[HSE] wurtzite Al0.75Sc0.25N with 8.33% Mg and 8.33% Si on the cation sublattice, stress-free, one quasi-random Al28Sc12Si4Mg4N48 cell, single domain (remark: not checked against measurements): elastic stiffness C11 = 320 GPa, elastic stiffness C12 = 144 GPa, elastic stiffness C13 = 125 GPa, elastic stiffness C33 = 237 GPa, elastic stiffness C44 = 105 GPa
[r²SCAN] HfO2 in space group Pca2₁ (No. 29), (001) film at -2% biaxial strain, single domain, axis 1 the long one and 3 along the polarization as counted from fluorite (remark: not checked against measurements): elastic stiffness C11 = 474 GPa, elastic stiffness C22 = 431 GPa, elastic stiffness C33 = 444 GPa, elastic stiffness C23 = 156 GPa, elastic stiffness C13 = 143 GPa, elastic stiffness C12 = 202 GPa
[DFT-LDA] polar orthorhombic (Pca21) ZrO2 with Y on 12.5% of the cation sites and compensating vacancies on 3.12% of the O sites, with the dopants filling adjacent cation planes in turn, normal to the polar phase's b axis, stress-free, Zr28Y4O62 cell, single domain, axis 1 the long one and 3 along the polarization as counted from fluorite (remark: not checked against measurements; the polar phase is strongly distorted): elastic stiffness C11 = 291 GPa, elastic stiffness C22 = 403 GPa, elastic stiffness C33 = 385 GPa, elastic stiffness C23 = 132 GPa, elastic stiffness C13 = 85 GPa, elastic stiffness C12 = 118 GPa
[r²SCAN+rVV10] wurtzite ZnO doped with Si (2.08% of cation sites), charge-compensated by cation vacancies (2.08% of cation sites), stress-free, one quasi-random Zn46SiO48 cell, single domain (remark: not checked against measurements): elastic stiffness C11 = 196 GPa, elastic stiffness C12 = 122 GPa, elastic stiffness C13 = 108 GPa, elastic stiffness C33 = 209 GPa, elastic stiffness C44 = 35 GPa
[DFT-LDA] polar orthorhombic (Pca21) HfO2 with Ti on 12.5% of the cation sites, stress-free, one quasi-random Hf28Ti4O64 cell, single domain, axis 1 the long one and 3 along the polarization as counted from fluorite (remark: not checked against measurements): elastic stiffness C11 = 402 GPa, elastic stiffness C22 = 412 GPa, elastic stiffness C33 = 396 GPa, elastic stiffness C23 = 135 GPa, elastic stiffness C13 = 119 GPa, elastic stiffness C12 = 158 GPa
[DFT-LDA] wurtzite AlN containing 25 at.% boron relative to total cations, stress-free, one quasi-random Al36B12N48 cell, single domain (remark: not checked against measurements): elastic stiffness C11 = 447 GPa, elastic stiffness C12 = 156 GPa, elastic stiffness C13 = 123 GPa, elastic stiffness C33 = 399 GPa, elastic stiffness C44 = 131 GPa
[GGA-PBEsol] Sc-doped wurtzite GaN with Sc on 50% of cation sites, filling adjacent (0001) planes one after another, stress-free, Ga24Sc24N48 cell, single domain (remark: not checked against measurements): elastic stiffness C11 = 260 GPa, elastic stiffness C12 = 115 GPa, elastic stiffness C13 = 117 GPa, elastic stiffness C33 = 230 GPa, elastic stiffness C44 = 55 GPa
[GGA-PBEsol] HfO2:Sr (Pca2₁, 6.25% cation-site substitution, 3.12% of O sites vacant for charge balance), (111) film at 0% biaxial strain, one quasi-random Hf30Sr2O62 cell, single domain, axis 1 the long one and 3 along the polarization as counted from fluorite (remark: not checked against measurements): elastic stiffness C11 = 349 GPa, elastic stiffness C22 = 345 GPa, elastic stiffness C33 = 351 GPa, elastic stiffness C23 = 117 GPa, elastic stiffness C13 = 112 GPa, elastic stiffness C12 = 136 GPa
[r²SCAN+rVV10] HfO2:Er (Pca2₁, 6.25% cation-site substitution, 1.56% of O sites vacant for charge balance), (001) film at +2% biaxial strain, one quasi-random Hf30Er2O63 cell, single domain, axis 1 the long one and 3 along the polarization as counted from fluorite (remark: not checked against measurements): elastic stiffness C11 = 266 GPa, elastic stiffness C22 = 370 GPa, elastic stiffness C33 = 357 GPa, elastic stiffness C23 = 110 GPa, elastic stiffness C13 = 76 GPa, elastic stiffness C12 = 84 GPa
[r²SCAN+rVV10] ZrO2:Cr (Pca2₁, 12.5% cation-site substitution, 3.12% of O sites vacant for charge balance), stress-free, one quasi-random Zr28Cr4O62 cell, single domain, axis 1 the long one and 3 along the polarization as counted from fluorite (remark: not checked against measurements): elastic stiffness C11 = 342 GPa, elastic stiffness C22 = 366 GPa, elastic stiffness C33 = 372 GPa, elastic stiffness C23 = 133 GPa, elastic stiffness C13 = 113 GPa, elastic stiffness C12 = 143 GPa
[HSE] wurtzite AlN with 8.33% Zn and 4.17% V on the cation sublattice, stress-free, one quasi-random Al42Zn4V2N48 cell, single domain (remark: not checked against measurements): elastic stiffness C11 = 380 GPa, elastic stiffness C12 = 138 GPa, elastic stiffness C13 = 111 GPa, elastic stiffness C33 = 356 GPa, elastic stiffness C44 = 112 GPa
[HSE] wurtzite Al0.67Sc0.33N containing 12.5 at.% boron relative to total cations, stress-free, one quasi-random Al26Sc16B6N48 cell, single domain (remark: not checked against measurements): elastic stiffness C11 = 296 GPa, elastic stiffness C12 = 149 GPa, elastic stiffness C13 = 124 GPa, elastic stiffness C33 = 180 GPa, elastic stiffness C44 = 99 GPa